Simulation summary

Crystal; Space group; Theory; Result
LaCuZn; P-6m2, hexagonal; r2SCAN; "imaginary dielectric function ε2 (interband only) at 3 eV 7.7; imaginary dielectric function ε2 (interband only) at 5 eV 5.9"
HfPtAl₅; P4/mmm, tetragonal; r2SCAN; "imaginary dielectric function ε2 (interband only) at 3 eV 14; imaginary dielectric function ε2 (interband only) at 5 eV 9.8"
Mg₅WIr₆; Immm, orthorhombic; r2SCAN; "imaginary dielectric function ε2 (interband only) at 3 eV 18; imaginary dielectric function ε2 (interband only) at 5 eV 9.1"
EuCu2; Imma; r2SCAN; "imaginary dielectric function ε2 (interband only) at 0.5 eV 64; imaginary dielectric function ε2 (interband only) at 0.75 eV 52; imaginary dielectric function ε2 (interband only) at 1 eV 35; imaginary dielectric function ε2 (interband only) at 1.25 eV 28; imaginary dielectric function ε2 (interband only) at 1.5 eV 23; imaginary dielectric function ε2 (interband only) at 2 eV 16"
Pt; I4/mmm; r2SCAN; "imaginary dielectric function ε2 (interband only) at 3 eV 12; imaginary dielectric function ε2 (interband only) at 5 eV 4.9"
YbZnGaAl2; I4mm; r2SCAN; "imaginary dielectric function ε2 (interband only) at 3 eV 22; imaginary dielectric function ε2 (interband only) at 5 eV 5.8"
Ac2MnScO6; P4/mmm; r²SCAN+U; "imaginary dielectric function ε2 (interband only) at 3 eV 0.26; imaginary dielectric function ε2 (interband only) at 5 eV 0.88"
ReFeP; Pnma, orthorhombic; r2SCAN; "imaginary dielectric function ε2 (interband only) at 3 eV 18; imaginary dielectric function ε2 (interband only) at 5 eV 13"
Ta5Mo4Co; P4/mmm; r2SCAN; "imaginary dielectric function ε2 (interband only) at 3 eV 19; imaginary dielectric function ε2 (interband only) at 5 eV 17"
Ba₂PdPt₄In₃; P-4m2, tetragonal; r2SCAN; "imaginary dielectric function ε2 (interband only) at 0.5 eV 64; imaginary dielectric function ε2 (interband only) at 0.75 eV 54; imaginary dielectric function ε2 (interband only) at 1 eV 30; imaginary dielectric function ε2 (interband only) at 1.25 eV 20; imaginary dielectric function ε2 (interband only) at 1.5 eV 14; imaginary dielectric function ε2 (interband only) at 2 eV 12"
YZnAl; P6₃/mmc, hexagonal; r2SCAN; "imaginary dielectric function ε2 (interband only) at 0.5 eV 30; imaginary dielectric function ε2 (interband only) at 0.75 eV 14; imaginary dielectric function ε2 (interband only) at 1 eV 15; imaginary dielectric function ε2 (interband only) at 1.25 eV 29; imaginary dielectric function ε2 (interband only) at 1.5 eV 20; imaginary dielectric function ε2 (interband only) at 2 eV 11"
Ta3VMo4; P4/mmm; r2SCAN; "imaginary dielectric function ε2 (interband only) at 3 eV 20; imaginary dielectric function ε2 (interband only) at 5 eV 17"